First-principles data

* electron-induced heterolytic dissociation CoBr(CO)2 → CoBr(CO)⁻ + CO⁺ in the gas phase: r2SCAN-D4//ωB97X-D3(BJ) (remark: not checked against measurements) thermodynamic threshold (T = 0 K) 13.10 eV
* (010)-oriented YF3 surface, reaction Y* + 3 F* + 2 NH3(g) → Y vacancy + YF3(NH3)2(g) at a top Y atom (originally bonded to 8 F), cell area 1.66 nm²: ωB97M-V//r2SCAN+rVV10 (remark: not checked against measurements) ΔE_overall per atom removed 4.26 eV